## PbSi2C3 (P63mc), neutral C vacancy (next to 4 Si), 36-atom cell
TPSS results
theoretical gap between filled and empty levels: 0.000 eV

## ordered Ba0.5Ca0.5Ga2P2 (No. 164)
PBE results
density of states within about 0.2 eV of the Fermi level: 0.042 states/eV per atom
shear modulus (Hill average): 43.28 GPa
Young's modulus (Hill average): 104.3 GPa
elastic constant C11: 117.6 GPa
elastic constant C12: 30.24 GPa
elastic constant C13: 29.00 GPa